DFT results

1. Pd/1H-WSe2 free-standing monolayer with a four-Se vacancy cluster made of two adjacent empty columns (one Pd atom): HSE06+rVV10 on r²SCAN+rVV10 geometries (remark: not checked against measurements; leaving the opening costs more) out-of-plane migration barrier through the layer from the landing site 1.40 eV
2. single Sc adatom on suspended graphene with a six-atom vacancy formed by removing one hexagonal ring: r²SCAN+rVV10 (remark: not checked against measurements; the atom falls into the opening, which then holds it; leaving the opening costs more) out-of-plane migration barrier through the layer from the landing site 0.00 eV
3. one Ti atom on free-standing pristine graphene, at 4% biaxial tension: r²SCAN+rVV10 (remark: not checked against measurements) out-of-plane migration barrier through the layer from the landing site 5.58 eV
4. one Au atom on a free-standing 1H-MoS2 sheet with an isolated Mo vacancy: rev-vdW-DF2 on r²SCAN+rVV10 geometries (remark: not checked against measurements; leaving the opening costs more) out-of-plane migration barrier through the layer from the landing site 0.07 eV, energy barrier for passing through the monolayer from its lowest-energy site 0.11 eV
5. isolated S atom on suspended pristine monolayer h-BN: RPBE-D3(0) on r²SCAN+rVV10 geometries (remark: r2SCAN+rVV10 missed the one such barrier measured; bonds of the sheet break open; the atom probably desorbs more easily than it passes; partly strain, at r2SCAN+rVV10's lattice constant) sheet-crossing barrier E_b referenced to the landing site 5.92 eV
6. one Pd adatom on freestanding perfect h-BN monolayer with the in-plane lattice expanded by 4% biaxially: RPBE on r²SCAN+rVV10 geometries (remark: not checked against measurements) out-of-plane migration barrier through the layer from the landing site 6.28 eV
7. single iridium adatom on suspended monolayer PtS2 (1T polytype) without defects: rev-vdW-DF2 on r²SCAN+rVV10 geometries (remark: not checked against measurements; a trap on the path costs more to leave) out-of-plane migration barrier through the layer from the landing site 1.99 eV
8. single V atom on freestanding 1H-MoSe2 monolayer with one Se vacancy in the top Se layer: r²SCAN+rVV10 (remark: not checked against measurements; from below, a trap on the path costs more to leave) top-to-bottom penetration barrier (E_b) from the as-landed adsorbed state 2.63 eV, through-sheet diffusion barrier from below, starting at the landing site 0.73 eV
9. single W atom on unsupported pristine trigonal-prismatic (1H) monolayer WSe2 at 6% equibiaxial tensile strain: r²SCAN+rVV10 (remark: not checked against measurements; a trap on the path costs more to leave) out-of-plane migration barrier through the layer from the landing site 1.35 eV
10. one K atom on a free-standing 1H-WS2 sheet with an isolated W vacancy: r²SCAN+rVV10 (remark: not checked against measurements) out-of-plane migration barrier through the layer from the landing site 3.07 eV
11. Pt adatom on free-standing O-doped 1H-MoTe2 monolayer (one upper-face Te replaced by O): RPBE on r²SCAN+rVV10 geometries (remark: not checked against measurements; a trap on the path costs more to leave; from below, a trap on the path costs more to leave) top-to-bottom penetration barrier (E_b) from the as-landed adsorbed state 0.19 eV, through-sheet diffusion barrier from below, starting at the landing site 0.74 eV
12. W/GaSe monolayer with one upper-face Se monovacancy (one W atom, no substrate): RPBE on r²SCAN+rVV10 geometries (remark: not checked against measurements; a trap on the path costs more to leave; assumes that the spin changes freely; leaving the opening costs more) top-to-bottom penetration barrier (E_b) from the as-landed adsorbed state 2.40 eV, through-sheet diffusion barrier from below, starting at the landing site 3.25 eV
13. one Hf atom on free-standing monolayer 1T-SnS2 with two S vacancies, one in each face and as close as they can be: HSE06+rVV10 on r²SCAN+rVV10 geometries (remark: not checked against measurements; a trap on the path costs more to leave) out-of-plane migration barrier through the layer from the landing site 1.98 eV
14. one Cu atom on free-standing pristine monolayer 1T-SnS2: rev-vdW-DF2 on r²SCAN+rVV10 geometries (remark: not checked against measurements) out-of-plane migration barrier through the layer from the landing site 2.07 eV
15. isolated Ga adatom on free-standing graphene containing a Stone-Wales defect: r²SCAN+rVV10 (remark: not checked against measurements) out-of-plane migration barrier through the layer from the landing site 5.05 eV
16. single ruthenium adatom on suspended monolayer PtSe2 (1T polytype) without defects: r²SCAN+rVV10 (remark: not checked against measurements; may not be converged; a trap on the path costs more to leave) out-of-plane migration barrier through the layer from the landing site 0.51 eV
17. single Cu adatom on a free-standing pristine 1H-WSe2 monolayer: HSE06+rVV10 on r²SCAN+rVV10 geometries (remark: not checked against measurements) out-of-plane migration barrier through the layer from the landing site 2.36 eV
18. one Rh adatom on freestanding perfect h-BN monolayer with the in-plane lattice expanded by 2% biaxially: HSE06+rVV10 on r²SCAN+rVV10 geometries (remark: not checked against measurements) out-of-plane migration barrier through the layer from the landing site 6.17 eV
19. single Hf atom on free-standing graphene with a 3-atom vacancy cluster (trivacancy): RPBE on r²SCAN+rVV10 geometries (remark: not checked against measurements; leaving the opening costs more) out-of-plane migration barrier through the layer from the landing site 0.09 eV
20. one Sn atom on substrate-free monolayer 1H-WSe2 with a W-centred vacancy including three of its first-shell Se atoms (cut from the top face): rev-vdW-DF2 on r²SCAN+rVV10 geometries (remark: not checked against measurements; assumes that the spin changes freely; leaving the opening costs more) top-to-bottom penetration barrier (E_b) from the as-landed adsorbed state 0.57 eV, through-sheet diffusion barrier from below, starting at the landing site 0.69 eV
21. one V atom on free-standing monolayer 1H-WS2 with two neighbouring S vacancies in the upper face: HSE06+rVV10 on r²SCAN+rVV10 geometries (remark: not checked against measurements) top-to-bottom penetration barrier (E_b) from the as-landed adsorbed state 3.62 eV, through-sheet diffusion barrier from below, starting at the landing site 2.12 eV
22. one In atom on free-standing graphene with a divacancy whose 4 rim atoms are each terminated by one H: HSE06+rVV10 on r²SCAN+rVV10 geometries (remark: not checked against measurements) out-of-plane migration barrier through the layer from the landing site 3.43 eV
23. one V atom on a free-standing octahedral (1T) SnS2 monolayer missing one S atom from the upper face and a nearest S atom from the lower face: rev-vdW-DF2 on r²SCAN+rVV10 geometries (remark: not checked against measurements; may not be converged; a trap on the path costs more to leave; assumes that the spin changes freely) out-of-plane migration barrier through the layer from the landing site 1.45 eV
24. single Bi adatom on a free-standing pristine 1H-WS2 monolayer: rev-vdW-DF2 on r²SCAN+rVV10 geometries (remark: not checked against measurements; assumes that the spin changes freely) out-of-plane migration barrier through the layer from the landing site 8.56 eV
25. one Na atom on free-standing graphene with a divacancy rebuilt as three pentagons and three heptagons: RPBE on r²SCAN+rVV10 geometries (remark: not checked against measurements) out-of-plane migration barrier through the layer from the landing site 9.54 eV
26. individual Cs atom on a free-standing 1H-MoS2 membrane with a hole of one Mo atom and the six S atoms bonded to it: rev-vdW-DF2 on r²SCAN+rVV10 geometries (remark: not checked against measurements; the empty opening is metastable; assumes that the spin changes freely) out-of-plane migration barrier through the layer from the landing site 1.41 eV
27. isolated vanadium atom on a free-standing hexagonal BN monolayer with a single nitrogen vacancy: HSE06+rVV10 on r²SCAN+rVV10 geometries (remark: not checked against measurements; the top is a crossing of two electronic states; a trap on the path costs more to leave; from below, a trap on the path costs more to leave; assumes that the spin changes freely; leaving the opening costs more) top-to-bottom penetration barrier (E_b) from the as-landed adsorbed state 1.97 eV, through-sheet diffusion barrier from below, starting at the landing site 1.97 eV
28. one Pt atom on a free-standing octahedral (1T) HfS2 monolayer missing one S atom from the upper face and a nearest S atom from the lower face: HSE06+rVV10 on r²SCAN+rVV10 geometries (remark: not checked against measurements; leaving the opening costs more) out-of-plane migration barrier through the layer from the landing site 1.45 eV
29. single V adatom on a free-standing pristine 1H-WSe2 monolayer: r²SCAN+rVV10 (remark: not checked against measurements; the top is a crossing of two electronic states; a trap on the path costs more to leave; assumes that the spin changes freely) out-of-plane migration barrier through the layer from the landing site 1.41 eV
30. one V atom on free-standing graphene with a divacancy whose 4 rim atoms are replaced by N and O in turn: HSE06+rVV10 on r²SCAN+rVV10 geometries (remark: not checked against measurements; leaving the opening costs more) out-of-plane migration barrier through the layer from the landing site 0.08 eV
31. one Mg atom on a free-standing octahedral (1T) HfS2 monolayer missing one S atom from its upper face: HSE06+rVV10 on r²SCAN+rVV10 geometries (remark: not checked against measurements; may not be converged; assumes that the spin changes freely) top-to-bottom penetration barrier (E_b) from the as-landed adsorbed state 3.26 eV, through-sheet diffusion barrier from below, starting at the landing site 2.16 eV
32. Zr adatom on free-standing O-doped 1H-MoS2 monolayer (one upper-face S replaced by O): HSE06+rVV10 on r²SCAN+rVV10 geometries (remark: not checked against measurements; from below, a trap on the path costs more to leave; assumes that the spin changes freely) top-to-bottom penetration barrier (E_b) from the as-landed adsorbed state 2.67 eV, through-sheet diffusion barrier from below, starting at the landing site 1.17 eV